Q: What does DFT-r2SCAN give for barium yttrium fluoride (BaY2F8) in P4/mmm, #123 (300 K)?
A: The a-axis κph within one 100 nm crystallite is 3.8 W/(m·K), the b-axis κph within one 100 nm crystallite is 3.8 W/(m·K) and the lattice thermal conductivity along the c axis within a single 100 nm grain is 2.4 W/(m·K).

Task: estimate the r²SCAN+rVV10 result for Sr4OBr6 in P63mc, #186 (300 K).
Answer: a-axis κph within one 100 nm crystallite 0.70 W/(m·K), b-axis κph within one 100 nm crystallite 0.70 W/(m·K) and lattice thermal conductivity along the c axis within a single 100 nm grain 0.72 W/(m·K)

Task: estimate the DFT-r2SCAN result for cobalt gallium sulfide (CoGa2S4) in I-4, #82 (600 K).
Answer: a-axis κph within one 100 nm crystallite 3.9 W/(m·K), b-axis κph within one 100 nm crystallite 3.9 W/(m·K) and lattice thermal conductivity along the c axis within a single 100 nm grain 5.1 W/(m·K)

Task: estimate the DFT-r2SCAN result for SmPO4 in P21/c, #14 (600 K).
Answer: a-axis κph within one 100 nm crystallite 2.0 W/(m·K), b-axis κph within one 100 nm crystallite 1.7 W/(m·K) and lattice thermal conductivity along the c axis within a single 100 nm grain 1.9 W/(m·K)

Q: What does r²SCAN+U give for WPO4F in C2/c, #15 (300 K)?
A: The a-axis κph within one 100 nm crystallite is 3.1 W/(m·K), the b-axis κph within one 100 nm crystallite is 2.3 W/(m·K) and the lattice thermal conductivity along the c axis within a single 100 nm grain is 3.2 W/(m·K).

Task: estimate the r²SCAN+U result for orthorhombic YMnO3 in Pnma (at 600 K).
Answer: a-axis κph within one 100 nm crystallite 2.4 W/(m·K), b-axis κph within one 100 nm crystallite 3.3 W/(m·K) and lattice thermal conductivity along the c axis within a single 100 nm grain 2.7 W/(m·K)

Task: estimate the DFT-r2SCAN result for calcium tantalum oxide (Ca4Ta2O9) in P-3c1, #165 (300 K).
Answer: a-axis κph within one 100 nm crystallite 3.4 W/(m·K), b-axis κph within one 100 nm crystallite 3.4 W/(m·K) and lattice thermal conductivity along the c axis within a single 100 nm grain 3.2 W/(m·K)

Q: What does r²SCAN+U give for CoMn2SiO4 in Cm (at 300 K)?
A: The a-axis κph within one 100 nm crystallite is 2.7 W/(m·K), the b-axis κph within one 100 nm crystallite is 2.9 W/(m·K) and the lattice thermal conductivity along the c axis within a single 100 nm grain is 2.1 W/(m·K).

Q: What does r²SCAN+U give for beta-FeNaO2 (300 K)?
A: The a-axis κph within one 100 nm crystallite is 4.8 W/(m·K), the b-axis κph within one 100 nm crystallite is 5.7 W/(m·K) and the lattice thermal conductivity along the c axis within a single 100 nm grain is 5.9 W/(m·K).

Q: What does r²SCAN+U give for chromium molybdenum fluoride (CrMoF6) in R-3, #148 (600 K)?
A: The a-axis κph within one 100 nm crystallite is 3.9 W/(m·K), the b-axis κph within one 100 nm crystallite is 3.9 W/(m·K) and the lattice thermal conductivity along the c axis within a single 100 nm grain is 5.4 W/(m·K).

Task: estimate the DFT-r2SCAN result for ZrGe2O6 in P-31m, #162 (300 K).
Answer: a-axis κph within one 100 nm crystallite 11 W/(m·K), b-axis κph within one 100 nm crystallite 11 W/(m·K) and lattice thermal conductivity along the c axis within a single 100 nm grain 9.6 W/(m·K)

Q: What does r²SCAN+rVV10 give for Sr5As2OSe in Cmc21 (at 300 K)?
A: The a-axis κph within one 100 nm crystallite is 1.7 W/(m·K), the b-axis κph within one 100 nm crystallite is 0.75 W/(m·K) and the lattice thermal conductivity along the c axis within a single 100 nm grain is 0.78 W/(m·K).